DFT results

Compound & Space group & Method & Calculated smallest valence-to-conduction band gap at the same k-point [eV] \\
\hline
LiBGeO$_{4}$ & #82 & QSGW & 9.495 \\